Calculated properties

At the LDA level, rutile germania in P4_2/mnm, no. 136 (uniaxial strain ∥ [001]: +1%) shows a lowest optical phonon at the zone centre (negative if imaginary) of 148.1 cm⁻¹.